Calculated properties

When ScYSi [P4/nmm, no. 129] is calculated with r2SCAN, the formation enthalpy is -0.74 eV atom⁻¹.
When CuAg2AsS4 [I-4, no. 82] is calculated with revPBE0, the computed band gap is 2.34 eV.
When HRhSe2 [Pmn21, no. 31] is calculated with HSE06+D3(BJ) (remark: doubtful), the hole effective mass m_h* harmonically averaged over directions is 0.673 m_0.
When Na2SnTeO6 [R3] is calculated with r2SCAN (remark: without LO-TO splitting), the highest-frequency Γ mode without LO–TO splitting is 678 cm-1.
When GaTa2C MAX phase [P63/mmc, no. 194] (+2.4% [1-100] uniaxial strain) is calculated with HSE06, the softest optical mode frequency at q = 0 (negative if unstable) is 64.06 cm-1.
When rutile-type ZrO2 [P42/mnm] (at 4 GPa) is calculated with rigid-ion Morse (force field), the softest optical mode frequency at q = 0 (negative if unstable) is 128.6 cm-1.
We ran r2SCAN on Al4PNSb2 [P-4m2] (remark: without LO-TO splitting) and found that its highest-frequency Γ mode without LO–TO splitting is 461 cm-1.
We ran r2SCAN on AlInPAs [P-4m2, no. 115] and found that its formation enthalpy is -0.52 eV atom⁻¹.
We ran HISS on MgCaCs2As2 [P-4m2, no. 115] and found that its second-order elastic constant C33 is 28.75 GPa, its second-order elastic constant C44 is 9.90 GPa, its Voigt-Reuss-Hill Poisson ratio ν_VRH is 0.238, its aggregate compressional wave velocity V_P is 3.244 km/s, its polycrystalline transverse sound velocity is 1.903 km/s and its elastic Debye temperature θ_D is 194.1 K.
We ran PBEsol on LaBa2SbO6 [C2/m, no. 12] and found that its elastic Debye temperature θ_D is 330.1 K.
When PbSr4Se5 [I4/m, no. 87] is calculated with mBEEF, the computed band gap is 2.40 eV.
We ran PET-MAD-S 1.6 (machine-learned potential) on Zr2Pt2GeSn [R3m, no. 160] (remark: without LO-TO splitting) and found that its highest-frequency Γ mode without LO–TO splitting is 215 cm-1.